DFT results

Within r²SCAN, the ($\mathrm{Mg_{Ga}}$–$\mathrm{Ge_{Ga}}$) defect complex in GaN is found to have a pairing energy for ($\mathrm{Ge_{Ga}}$–$\mathrm{Mg_{Ga}}$)$^{0}$ from $\mathrm{Ge_{Ga}}^{+}$ + $\mathrm{Mg_{Ga}}^{-}$ (positive = bound) of 0.51 eV.
Within HSE, interstitial O next to interstitial O in HfZrO4 (Pc) (an ordered alloy) (remark: the host may rearrange around O_i(+2)) is found to have a pairing energy for ($\mathrm{O_{i}}$–$\mathrm{O_{i}}$)$^{2+}$ from $\mathrm{O_{i}}^{0}$ + $\mathrm{O_{i}}^{2+}$ (positive = bound) of 0.44 eV.